With r²SCAN+rVV10, we obtain for a Pca2_1 Hf0.5Zr0.5O2 (111) slab in vacuum (5 cation layers) (polar axis c, Hf and Zr in alternate planes, with 1 × (O²⁻ added on the positive face and O²⁻ taken off on the negative face) per 45 Å² cell) (remark: not checked against measurements) a percent change in the distance between cation planes 1 and 2 with respect to the bulk (counting from the positively polarized surface) of -0.6 %, a percent change in the distance between cation planes 2 and 3 with respect to the bulk (counting from the positively polarized surface) of -1.8 %, a percent change in the distance between cation planes 3 and 4 with respect to the bulk (counting from the positively polarized surface) of -1.0 % and a percent change in the distance between cation planes 4 and 5 with respect to the bulk (counting from the positively polarized surface) of -0.5 %.

Calculations on a Pca2_1 HfO2 (111) slab in vacuum (5 cation layers) (polar axis c, with 1 HCl taken up on each face per 45 Å² cell) with r²SCAN+rVV10 (remark: not checked against measurements) yield a percent change in the distance between cation planes 1 and 2 with respect to the bulk (counting from the positively polarized surface) of 0.7 %.